DFT results

* clean Ru(0001) surface, reaction Ru(tmm)(CO)3 → C7H5O3Ru* + H* (by C-H scission; Ru(tmm)(CO)3 = tricarbonyl(trimethylenemethane)ruthenium) at a full inhibitor layer of 1,3-dimethylimidazol-2-ylidene (bound by IMe → C5H7N2* + ½ H2; 3.8 per nm²), less one molecule per cell,, 1.57 nm² cell, gas at 10 Pa: transition-state theory on r²SCAN+rVV10 (remark: not checked against measurements; assumes that the H is carried off; the top may be a constrained point on the way into the layer; with estimated vibrations) log10 of the net rate per site in s⁻¹, ignoring competing reactions (150 °C) 2.3, log10 of the net rate per site in s⁻¹, ignoring competing reactions (250 °C) 1.6, log10 of the net rate per site in s⁻¹, ignoring competing reactions (350 °C) 1.2
* clean Cu(111) surface, reaction [C4H11O3Si]* + Ru(tmm)(CO)3 → [C4H11O3Si]Ru(tmm)(CO)2* + CO (Ru(tmm)(CO)3 = tricarbonyl(trimethylenemethane)ruthenium) at a full inhibitor layer of butyltrihydroxysilane (bound by Si(nBu)(OH)3 → SiC4H11O3* + ½ H2; 5.4 per nm²), 1.48 nm² cell, gas at 10 Pa: transition-state theory on optB88-vdW//r²SCAN+rVV10 (remark: not checked against measurements; from a constrained structure, not a true saddle; the final products' energy is unknown; the reference layer relaxed to a lower form; with estimated vibrations) log10 of the net rate per site in s⁻¹, ignoring competing reactions (150 °C) -70.3, log10 of the net rate per site in s⁻¹, ignoring competing reactions (250 °C) -57.1, log10 of the net rate per site in s⁻¹, ignoring competing reactions (350 °C) -48.1
* amorphous HfO2 with 6.7×10¹⁴ OH/cm², reaction O-H* + ZrCp(NMe2)3 → O-Zr(C5H5)(NMe2)2* + HNMe2 (ZrCp(NMe2)3 = (cyclopentadienyl)tris(dimethylamido)zirconium) at a full inhibitor layer of (dimethylamino)trimethylsilane (bound by SiMe3(NMe2) + H* → SiC3H9* + C2H7N; 2.5 per nm²), less one molecule per cell,, 1.19 nm² cell, gas at 10 Pa: transition-state theory on optB88-vdW//r²SCAN+rVV10 (remark: not checked against measurements; a higher saddle may lie on the way; an unconfirmed saddle; one patch of a glass that a learned potential made; the separated products may be too high; with estimated vibrations) log10 of the net rate per site in s⁻¹, ignoring competing reactions (150 °C) 0.0, log10 of the net rate per site in s⁻¹, ignoring competing reactions (250 °C) -0.3, log10 of the net rate per site in s⁻¹, ignoring competing reactions (350 °C) -1.2
* amorphous Al2O3 with 7.2×10¹⁴ OH/cm², reaction SiPh(OMe)3 → SiPh(OMe)2* + OMe* (with one of the surface's OH pulled off it and onto the Si, so that the unit has no bond to the surface; SiPh(OMe)3 = trimethoxy(phenyl)silane), 2.22 nm² cell, gas at 10 Pa: transition-state theory on rev-vdW-DF2//r²SCAN+rVV10 (remark: this method missed its lab check on sticking probabilities; a higher saddle may lie on the way; a product has no bond to the surface, and might desorb; one patch of a glass that a learned potential made; the product can fall back, so it assumes a further step that takes 1 s; the slab has a lower form; with estimated vibrations) log10 of the net rate per site in s⁻¹, ignoring competing reactions (150 °C) -5.5, log10 of the net rate per site in s⁻¹, ignoring competing reactions (250 °C) -7.6, log10 of the net rate per site in s⁻¹, ignoring competing reactions (350 °C) -9.1, log10 of the net rate per site in s⁻¹, ignoring competing reactions (450 °C) -10.1
* amorphous SiO2 with 4.1×10¹⁴ OH/cm², reaction O-H* + Ru(EtCp)2 → O-Ru(EtCp)* + EtCpH (Ru(EtCp)2 = bis(ethylcyclopentadienyl)ruthenium) at a full inhibitor layer of (dimethylamino)dimethyl(octyl)silane (bound by SiMe2(nOct)(NMe2) + H* → SiC10H23* + C2H7N; 2.8 per nm²), less one molecule per cell,, 1.45 nm² cell, gas at 10 Pa: transition-state theory on rev-vdW-DF2//r²SCAN+rVV10 (remark: not checked against measurements; an unconfirmed saddle; one patch of a glass that a learned potential made; the reference layer relaxed to a lower form; the separated products may be too high; the slab has a lower form; with estimated vibrations) log10 of the net rate per site in s⁻¹, ignoring competing reactions (150 °C) -19.9, log10 of the net rate per site in s⁻¹, ignoring competing reactions (250 °C) -16.7, log10 of the net rate per site in s⁻¹, ignoring competing reactions (350 °C) -14.5
* (2×1)-O/W(110) with 1/2 ML of O at 3-fold sites, reaction Ru(EtCp)2 → C14H17Ru* + H* (by C-H scission, on the surface's metal atoms; Ru(EtCp)2 = bis(ethylcyclopentadienyl)ruthenium) at a full inhibitor layer of aniline (bound by aniline → C6H6N* + ½ H2; 3.5 per nm²), less one molecule per cell,, 1.70 nm² cell, gas at 10 Pa: transition-state theory on rev-vdW-DF2//r²SCAN+rVV10 (remark: not checked against measurements; assumes that the H is carried off; with estimated vibrations) log10 of the net rate per site in s⁻¹, ignoring competing reactions (150 °C) -4.2, log10 of the net rate per site in s⁻¹, ignoring competing reactions (250 °C) -3.6, log10 of the net rate per site in s⁻¹, ignoring competing reactions (350 °C) -3.2
* TiN(100) (clean surface), reaction AlH3(NMe3) → AlH3* + NMe3* (AlH3(NMe3) = trihydrido(trimethylamine)aluminium) at a full inhibitor layer of butanethiol (bound by BuSH → C4H9S* + ½ H2; 5.6 per nm²), 1.78 nm² cell, gas at 10 Pa: transition-state theory on optB88-vdW//r²SCAN+rVV10 (remark: not checked against measurements; from a constrained structure, not a true saddle; the final products' energy is unknown; the inhibitors move aside, over an unknown barrier; the reference layer relaxed to a lower form; with estimated vibrations) log10 of the net rate per site in s⁻¹, ignoring competing reactions (150 °C) -52.7, log10 of the net rate per site in s⁻¹, ignoring competing reactions (250 °C) -42.6, log10 of the net rate per site in s⁻¹, ignoring competing reactions (350 °C) -35.7
* bare Mo(110), reaction ZnEt2 → ZnEt* + Et* (ZnEt2 = diethylzinc) at a full inhibitor layer of butanethiol (bound by BuSH → C4H9S* + ½ H2; 5.9 per nm²), less one molecule per cell,, 1.54 nm² cell, gas at 10 Pa: transition-state theory on rev-vdW-DF2//r²SCAN+rVV10 (remark: not checked against measurements; from a constrained structure, not a true saddle; the product can fall back, so it assumes a further step that takes 1 s; the top may be a constrained point on the way into the layer; with estimated vibrations) log10 of the net rate per site in s⁻¹, ignoring competing reactions (150 °C) -2.4, log10 of the net rate per site in s⁻¹, ignoring competing reactions (250 °C) -2.3, log10 of the net rate per site in s⁻¹, ignoring competing reactions (350 °C) -3.8
* Si(100)-(2×1) with H-Si-Si-H surface dimers (one H per dimer atom), reaction Si-H* + Hf(MeCp)2Me(OMe) → Si-OMe* + HfH(MeCp)2Me (Hf(MeCp)2Me(OMe) = methoxo(methyl)bis(methylcyclopentadienyl)hafnium), 1.18 nm² cell, gas at 10 Pa: transition-state theory on HSE06-D3(BJ)//r²SCAN+rVV10 (remark: r2SCAN+rVV10 missed its lab check on sticking probabilities; a higher saddle may lie on the way; an unconfirmed saddle; from a constrained structure, not a true saddle) log10 of the net rate per site in s⁻¹, ignoring competing reactions (150 °C) -11.8, log10 of the net rate per site in s⁻¹, ignoring competing reactions (250 °C) -10.2, log10 of the net rate per site in s⁻¹, ignoring competing reactions (350 °C) -9.2, log10 of the net rate per site in s⁻¹, ignoring competing reactions (450 °C) -8.4